First-principles data

Compound & Symmetry & Functional & Remark & Result \\
\hline
TaV$_2$MoSe$_6$ & R3 & DFT-PBE & doubtful & D(E) averaged from about 0.2 eV below to about 0.2 eV above E$_F$ 0.480 states/eV per atom; max. atomic spin moment m$_s$ 1.905 μ_B \\
ordered GdSe0.5Te0.5 & R-3m, no. 166 & DFT-r2SCAN & - & D(E) averaged from about 0.2 eV below to about 0.2 eV above E$_F$ 0.502 states/eV per atom; Fermi velocity averaged over the Fermi surface 3.966 10⁵ m/s; max. atomic spin moment m$_s$ 6.839 μ_B \\